First-principles data

Within PBEsol on rescaled r²SCAN geometries, an interstitial B atom in NbSi₂ (space group P6₂22) (under 1 bar each of B2H6 and H2, if no compound forms) (remark: not checked against measurements; beyond the dilute limit, so only a formal value) is found to have a log10 of the boron solubility (atoms per host atom) at 400 °C of -1.7 and a log10 of the boron solubility (atoms per host atom) at 800 °C of 0.8. Within HSE06 hybrid DFT, Al on Zr's site next to Si on Hf's site in HfZrO4 (space group Pc) (polar orthorhombic phase, Hf and Zr in alternate (001) planes, charge 0, spin 1/2, about C1 symmetry, nucleus: Hf with 7 O at 2.09 to 2.25 Å, 3.66 Å from the atom with the most spin) (remark: a lower, rearranged state exists) is found to have a local spin population from Voronoi analysis of -0.001 electrons and a d-orbital spin population in the atom's PAW sphere of -0.001 electrons. An ordered monolayer of the phosphonic acid C4H11O3P (R-PO(OH)2 → RPO3H* + H*, R = butyl, H* on a surface anion) on bare rutile GeO₂(110) was studied in rev-vdW-DF2 (remark: not checked against measurements; sensitive to the slab's thickness; a small difference, which magnifies errors; at one density or more, a proton has passed between the heads, so the equation gives their average form), where its grafting energy per additional molecule between grafting densities of 2.80 and 3.74 nm⁻² (negative = favourable) equals -1.5 eV. An In atom (with a share of the trapped electrons; neighbours O at 2.12, 2.15, 2.23 and 2.42 Å; nearest metal In at 2.95 Å; 1.82 Å from the defect) at an O vacancy with one H 3.4 Å away (charge -1; as H on metal; the missing O was bonded to 2 In, 1 Ga and 1 Zn; the metals nearest to the vacant site are In at 1.5 Å, In at 1.8 Å, In at 2.6 Å, In at 2.8 Å and Ga at 3.4 Å) in amorphous InGaZnO_x (In/Ga/Zn molar ratio 2/3/1) was studied in r²SCAN ΔSCF (remark: not checked against measurements; a learned potential made the glass; metals trap two of the electrons, and in HSE06 such forms are almost never as stable as charge +1; without the cell's charged background, about 0.2 eV higher per unit of positive charge), where its In 3d XPS binding energy shift vs. the mean over In atoms in the defect-free film equals 0.21 eV.